First-principles data

CdZn<sub>4</sub>Se<sub>5</sub> [I-4m2]
functional: r²SCAN
theoretical Kane energy of the transition across the least direct gap: 7.75 eV

Nb<sub>4</sub>AlC<sub>2</sub> [Cmcm]
functional: anisotropic Eliashberg theory in r²SCAN
superconducting temperature by anisotropic Eliashberg theory in r2SCAN, with any correction for spin-orbit coupling: 1.2 K

Pu<sub>2</sub>ZnGa<sub>3</sub> [P6<sub>3</sub>/mmc]
functional: r²SCAN
density: 10.94 g/cm³
energy above competing phases: 18 meV/atom
cohesive energy: 3.23 eV/atom
states at Fermi level: 0.79 per eV per atom

Hf3BeN [Cmcm]
functional: r²SCAN
formation energy: -0.92 eV/atom

Lu<sub>2</sub>MnCo<sub>2</sub> [Immm]
functional: r²SCAN
largest atomic moment: 3.55 μB
magnetisation: 0.00 T
size of the spin polarisation at Fermi level: 0.00 %
lead of parallel spins over the best other order: -23 meV per magnetic atom

Mg<sub>8</sub>In [I4/mmm], (110) facet
functional: r²SCAN
surface energy: 0.78 J/m2

ErUPt<sub>6</sub> [P4/mmm]
functional: r²SCAN+rVV10, for the best-conducting or the mean polarisation
remark: above a zero of ε1 at 0.45 eV that is too damped to count
energy of the lowest plasmon for the best-conducting or the mean polarisation: 13.89 eV

BaZnO<sub>2</sub> (barium zinc oxide) [P3<sub>1</sub>21]
functional: derived from AMSET without the carriers' screening of phonons (r²SCAN's bands fitted to HSE06's, with spin-orbit coupling), and from the phonons' Boltzmann equation (r²SCAN)
peak figure of merit with holes at 600 K for the lattice scaled from 300 K: 0.092

CsK(BH<sub>4</sub>)<sub>2</sub> [R-3m]
functional: strained cells' stresses (r²SCAN)
longitudinal modulus, as AMSET was given it: 24 GPa

Li<sub>2</sub>TiN<sub>2</sub> [P-3m1]
functional: ensemble Monte Carlo (on r²SCAN's valleys corrected by HSE06)
remark: with imaginary phonons left out
drift velocity of electrons at 100 kV/cm: 0.54 10⁷ cm/s

Ba<sub>2</sub>MnTe<sub>3</sub> [Pnma], (001) facet
functional: r²SCAN
surface energy: 0.37 J/m2

Ba<sub>6</sub>ThO<sub>8</sub> [Fm-3m]
functional: HSE
theoretical least direct gap: 4.07 eV
density: 5.97 g/cm³
energy above competing phases: 21 meV/atom

Mo<sub>2</sub>MnB<sub>2</sub> [P4/mbm]
functional: r²SCAN
volume: 10.7 Å³/atom

Pd<sub>8</sub>InGe<sub>2</sub> [Immm]
functional: r²SCAN
volume: 15.6 Å³/atom

YPt4 [Imma]
functional: r²SCAN
density: 16.84 g/cm³
cohesive energy: 6.20 eV/atom
states at Fermi level: 0.64 per eV per atom

double perovskite NaLa<sub>2</sub>RuO<sub>6</sub>
functional: r²SCAN
net magnetic moment: 0.00 μB/atom

Y<sub>5</sub>Al<sub>2</sub>O<sub>2</sub> [Imma]
functional: GGA-PBEsol
net magnetic moment: 0.00 μB/atom

Ti<sub>3</sub>N<sub>2</sub> [R-3c]
functional: r²SCAN
London penetration depth without defects in r2SCAN, with any correction for spin-orbit coupling: 79 nm
coherence length without defects in r2SCAN, with any correction for spin-orbit coupling: 973 nm
product of λ and the phonons' mean square energy in r2SCAN, with any correction for spin-orbit coupling: 569 meV²
logarithmic mean energy of the phonons that couple: 32.9 meV

YZnSn [P6<sub>3</sub>/mmc]
functional: G₀W₀@r²SCAN
lifetime of electrons at 2 eV by G0W0: 13.3 fs
inelastic mean free path of electrons at 2 eV by G0W0: 5.0 nm
inelastic mean free path of electrons at 5 eV by G0W0: 1.0 nm
lifetime of holes at 2 eV by G0W0: 13.3 fs
inelastic mean free path of holes at 2 eV by G0W0: 5.9 nm

Rh<sub>3</sub>Sn [P6<sub>3</sub>/mmc]
functional: r²SCAN, harmonic
top of the phonon spectrum by r2SCAN: 239 cm⁻¹
lowest phonon among the waves that double the cell (negative if imaginary) by r2SCAN: 61 cm⁻¹
ratio of the lowest phonon gap's upper edge to its lower (1 if there is no gap) by r2SCAN: 1
root-mean-square displacement of Sn along one axis at 0 K by r2SCAN: 0.0336 Å
mean frequency of Sn's vibrations by r2SCAN: 143 cm⁻¹
mean force constant of Sn by r2SCAN: 156 N/m

UTi<sub>3</sub>Tc<sub>4</sub> [Pmmm]
functional: Meep, on r²SCAN
wire-grid extinction ratio at 193 nm: 17.9 dB
wire-grid transmittance at 193 nm: 39 %

CaLu<sub>2</sub>O<sub>4</sub> [Pnma]
functional: r²SCAN0
remark: without LO-TO splitting
highest zone-center phonon frequency: 685 cm-1

B2 ScRu [Pm-3m]
functional: revTPSS
net magnetic moment: 0.00 μB/atom

Bi<sub>2</sub>ZnO<sub>4</sub> [C2/m]
functional: r²SCAN
electronic permittivity by r2SCAN: 5.45

MoTcB [Cmcm]
functional: r²SCAN
formation energy: -0.28 eV/atom

InAl<sub>2</sub>P<sub>3</sub> [Cc]
functional: HSE
theoretical band gap: 2.31 eV

Mo<sub>3</sub>Os<sub>2</sub>C [P4<sub>1</sub>32]
functional: r²SCAN, intrinsic part, bands filled at 300 K
spin Hall conductivity in r2SCAN with the spin along its own flow: 0 ħ/e S/cm
spin Hall conductivity in r2SCAN: 109 ħ/e S/cm

Nb<sub>3</sub>Mo<sub>3</sub>AlSn [R3], (10-11) facet
functional: r²SCAN
surface energy: 2.38 J/m2

AgC<sub>2</sub>O<sub>2</sub> [P2<sub>1</sub>/c]
functional: HSE
theoretical least direct gap: 2.86 eV

Nd<sub>7</sub>Pt<sub>3</sub> [P6<sub>3</sub>mc]
functional: r²SCAN
remark: 4f moments left out
net magnetic moment: 0.00 μB/atom

BaWN3 [P21/c]
functional: HSE06+D3
theoretical least direct gap: 2.33 eV
density: 7.59 g/cm³
energy above competing phases: 68 meV/atom

Ag<sub>2</sub>MgSnS<sub>4</sub> [P-42m]
functional: AMSET without the carriers' screening of phonons (r²SCAN's bands fitted to HSE06's, with spin-orbit coupling)
mobility of electrons at 600 K by AMSET: 68 cm²/(V s)
peak power factor with electrons at 600 K by AMSET: 6.5 μW/(cm K²)
Seebeck coefficient with 10¹⁹ electrons per cm³ at 600 K by AMSET: -233 μV/K
peak figure of merit with electrons at 600 K for an assumed lattice: 0.27
mobility of electrons at 600 K by AMSET along the second-best axis: 71 cm²/(V s)
rate at which polar phonons scatter electrons in the pure crystal at 600 K: 90.1 per ps